Calculated properties

formula & symmetry & method & result \\
\hline
orthorhombic Ba$_{3}$Ag$_{3}$Ga$_{8}$ & Immm, no. 71 & DFT (r2SCAN) & barium 5d density of states at the Fermi energy per eV per barium atom 0.54; silver 4d density of states at the Fermi energy per eV per silver atom 0.050; gallium 4s density of states at the Fermi energy per eV per gallium atom 0.042; gallium 4p density of states at the Fermi energy per eV per gallium atom 0.34 \\
GdAu2 & I4/mmm & DFT (r2SCAN) & ħω_p 4.60 eV; rms Fermi velocity ⟨v_F²⟩^(1/2) 6.53 ×10⁵ m/s; resistivity–mean free path product (ρλ) 16.3 ×10⁻¹⁶ Ω m²; lowest plasma frequency ω$_{p}$ 4.42 eV; highest plasma frequency ω$_{p}$ in any direction 4.95 eV; product of resistivity and electron mean free path along the most favourable axis 13.7 ×10⁻¹⁶ Ω m² \\
monoclinic Rb$_{2}$RuI$_{2}$Cl$_{4}$ & C2/m, no. 12 & r²SCAN+rVV10 & energy offset ΔE to the next same-spin valence band 0.38 eV \\
trigonal Ti$_{4}$Zn$_{2}$CN & P$\bar{3}$m1, no. 164 & DFT (r2SCAN) & ⟨V$_{Bader}$⟩(Ti) 10.1 Å³; ⟨V$_{Bader}$⟩(Zn) 21.1 Å³; ⟨V$_{Bader}$⟩(C) 12.8 Å³; ⟨V$_{Bader}$⟩(N) 11.4 Å³ \\
Sr4PtAu & P4/mmm & DFT (r2SCAN) & mean net atomic charge of Sr from Bader analysis 1.20 e; mean net atomic charge of Pt from Bader analysis -2.49 e; mean net atomic charge of Au from Bader analysis -2.31 e \\
tetragonal MnF$_{4}$ & P4$_{2}$/mnm, no. 136 & hybrid DFT (HSE06) & computed E$_{gap}$ 3.81 eV \\
Tl2HoYSe4 & P2/m & r²SCAN+rVV10 shifted to the HSE06 gap & static refractive index n(0) 2.72; ion-clamped dielectric constant 7.38; refractive index at 589 nm 2.96; long-wavelength birefringence 0.103; 589 nm birefringence 0.133; E$_{onset}$ (direct absorption, α = 1/μm) 2.96 eV \\
tetragonal Sr$_{2}$BiAs$_{2}$ & P4/mbm, no. 127 & r²SCAN+rVV10 & imaginary dielectric function ε$_{2}$ (interband only) at 0.5 eV 14; imaginary dielectric function ε$_{2}$ (interband only) at 0.75 eV 21; imaginary dielectric function ε$_{2}$ (interband only) at 1 eV 25; imaginary dielectric function ε$_{2}$ (interband only) at 1.25 eV 40; imaginary dielectric function ε$_{2}$ (interband only) at 1.5 eV 26; imaginary dielectric function ε$_{2}$ (interband only) at 2 eV 13 \\
monoclinic Ra$_{3}$Ca$_{2}$Si$_{2}$N$_{6}$ & C2/c, no. 15 & DFT (r2SCAN) & shortest Si–N bond length 1.74 angstrom; shortest Ca–N bond length 2.37 angstrom; shortest Ra–N bond length 2.74 angstrom \\
Hf4Fe2Bi5 & P2/m & r²SCAN+rVV10 & hafnium 5d density of states at the Fermi energy per eV per hafnium atom 0.42; iron 3d density of states at the Fermi energy per eV per iron atom 0.55; bismuth 6s density of states at the Fermi energy per eV per bismuth atom 0.026; bismuth 6p density of states at the Fermi energy per eV per bismuth atom 0.42 \\
tetragonal LiThNS & P4/nmm, no. 129 & DFT (r2SCAN) & n(S 3p) per atom summed over filled states 5.1; occupied S 3p band center relative to the valence band maximum -2.18 eV \\
monoclinic Pd$_{7}$Bi$_{2}$Se$_{2}$ & C2/m, no. 12 & DFT (r2SCAN) & absorption cross section per unit volume of a small sphere in water from 400 to 700 nm 16 μm²/μm³; absorption cross section per unit volume of a small sphere in water from 700 to 1350 nm 5.5 μm²/μm³ \\